DFT-r2SCAN predicts that In$_3$Al$_2$P$_4$As [Imm2, No. 44] has a lowest zone-centre optic mode frequency (negative when imaginary) of 55.44 cm⁻¹, an average lattice thermal conductivity at 300 K of 25.18 W/(m·K) and an isotropic average of the lattice thermal conductivity tensor at 300 K in the absence of isotopic disorder of 25.25 W/(m·K).